| formula | system | theory | remark | (+2/+1) charge transition level above the VBM of In0.5Ga0.5As [eV] | energy from the +2/+1 defect transition level up to the In0.5Ga0.5As CBM [eV] | ε(+2/+1) − E_VBM, a-Al2O3 [eV] | (+2/+1) charge transition level below the CBM of amorphous Al2O3 [eV] | (+1/0) charge transition level above the VBM of In0.5Ga0.5As [eV] | energy from the +1/0 defect transition level up to the In0.5Ga0.5As CBM [eV] |
|---|---|---|---|---|---|---|---|---|---|
| a regular As-As bond near the interface of Al2O3 on As-terminated In0.5Ga0.5As(001) | 1.2 Å into the In0.5Ga0.5As from interface 1, the upper As-terminated (001) face of In0.5Ga0.5As against Al2O3, at a site bonded to 1 As + 1 Ga + 1 In | HSE | one site in one model; one charge is only metastable; this method missed its lab check | -0.19 | 0.71 | 3.88 | 1.56 | -0.18 | 0.70 |